Compound	Symmetry	System	Method	Remark	Result
gas-phase reaction AlH3(NMe3) → AlH(NMe3) + H2	-	-	ωB97M(2)//PBE0-D3(BJ)	not checked against measurements	enthalpy of reaction at 298 K 189.3 kJ/mol
amorphous In-Zn mixed oxide with a molar In-to-Zn ratio of 1:1	-	In atom (bonded to 5 O at 2.03 to 2.40 Å), sample 2, generated by quenching, no defect introduced	HSE06 on r²SCAN geometries	such values missed their lab check, which had only other elements; a learned potential made the glass	¹¹⁵In C_Q 243 MHz
amorphous indium gallium zinc oxide with an atomic ratio of In:Ga:Zn = 2:1:3	-	O atom (bonded to 2 In, 1 Ga and 1 Zn; 2.84 Å from the defect) at an O vacancy holding two H (charge 0; as two H on metals; the missing O was bonded to 1 In and 2 Zn; nearest metals Zn at 2.2 Å, In at 2.2 Å, Zn at 2.4 Å, In at 2.9 Å and Zn at 3.2 Å)	LAK on r²SCAN geometries	such values missed their lab check; a learned potential made the glass	¹⁷O quadrupolar coupling constant C_Q -2.41 MHz
gaseous Zn(NH2)	-	name: amidozinc	ωB97M-V without VV10//ωB97X-D3(BJ)	not checked against measurements	mean static electronic polarizability volume α′ 7.27 Å3
second intermediate in the aqueous cleavage of the Si-N bond of Si(OH)3-NH2 (a cluster model of silicon nitride) by water	-	6 further explicit waters, in pure water, associative path; at this point: adduct	ωB97M-V/SMD//B3LYP-D4	-	WBI(Si–N_leaving) 0.44; partial charge on the central Si from IAO population analysis 1.86 e; IAO partial charge of the leaving nitrogen atom -0.76 e
I atom loss from gaseous CCl2I to form CCl2	-	-	ωB97M-V//ωB97X-D3(BJ)	not checked against measurements	D_0 1.51 eV
CaBe2Ge2-type SrPt2As2	-	r2SCAN-optimized geometry	PBEsol	-	⟨v_F⟩ 5.21 ×10⁵ m/s
bare TiN(100) versus amorphous Si3N4 with 4.3 NH2 and 4.3 NH per nm²	-	initial uptake of bis(ethylcyclopentadienyl)ruthenium after the inhibitor trimethoxy(propyl)silane (100 Pa; a layer with a one-molecule gap in each cell wherever it stays), precursor at 10 Pa	transition-state theory on optB88-vdW//r²SCAN+rVV10 (no better than guessing on published processes)	r2SCAN+rVV10 missed its lab check on sticking probabilities; first steps on ideal surfaces, not a film's selectivity; one patch of a glass that a learned potential made; the slab has a lower form; this approach missed its lab check on selectivity	log₁₀(r(TiN(100))/r(Si3N4)), T = 150 °C 15.0
monoclinic hafnium oxide	-	As incorporated on the O sublattice (AsO), charge -1, on the O site with 3 Hf at 2.04 to 2.14 Å, atom: O with 3 Hf at 2.08 to 2.18 Å and 1 O at 2.64 Å, 2.7 Å from the defect	r²SCAN ΔSCF	such values missed their lab check	O 1s BE shift referenced to the same crystallographic site in the pristine host -0.73 eV; O 1s core-level shift with respect to the site-averaged pristine bulk value -0.97 eV; initial-state O 1s binding-energy shift with respect to the corresponding site in the pristine crystal -0.49 eV; screening contribution to the O 1s binding-energy shift with respect to the corresponding site in the pristine crystal -0.24 eV
amorphous Si3N4 with 4.3×10¹⁴ cm⁻² NH2 and 4.3×10¹⁴ cm⁻² NH	-	tris(cyclopentadienyl)lanthanum adsorbed, simulation cell cross-section 1.16 nm²	r²SCAN+rVV10	one patch of a glass that a learned potential made; the slab has a lower form	d_min(La_molecule–N_surface) 2.73 Å; maximum fractional increase in the molecule's La-C bond length upon adsorption 3 %; sum of the Bader net atomic charges over the adsorbed molecule -0.05 e
gas-phase reaction MoOCl4 + Si(NH2)(OSiH3)3 → MoO(NH2)Cl3 + SiCl(OSiH3)3	-	second reactant: a molecular model of an amino group on oxide; surface modeled: silicon oxynitride	r²SCAN-D4//ωB97X-D3(BJ)	not checked against measurements	enthalpy barrier at 298 K with respect to the free reactants on the singlet potential energy surface 23.0 kJ/mol
cobalt monosilicide	P2_13, no. 198	self-supporting film (orientation (100), thickness 1.31 nm), 24 atomic layers thick, both Co/Si surface layers 0.87 Å above the subsurface Co/Si layer as cut	RPBE on rescaled r²SCAN geometries	functionals differ widely on its moments	Fermi-level DOS per atom 0.527 states/(eV atom)